Q: What does r²SCAN+rVV10 with HSE06 band edges give for ferroelectric orthorhombic ZrO2(100) on an orthorhombic GeS(001) substrate?
A: The valence offset (film less substrate) is -2.94 eV and the conduction offset (film less substrate) is 0.868 eV.

Task: estimate the r²SCAN+rVV10 with HSE06 band edges result for L12 VRh3(100) deposited on cubic CaS(100) (remark: this method failed a lab check: a barrier's change between two metals on one substrate).
Answer: electron barrier 0.393 eV and hole barrier 3.00 eV

Q: What does r²SCAN+rVV10 give for cubic Mo3Ga(100) covered by body-centered tetragonal In(001)?
A: The work of separation is 2.72 J/m², the shortest distance across is 2.66 Å and the contact potential is -0.211 eV.

Task: estimate the r²SCAN+rVV10 result for tetragonal CrO2(100) covered by fcc Ni(110).
Answer: work of separation 2.54 J/m², shortest distance across 1.90 Å and contact potential -2.12 eV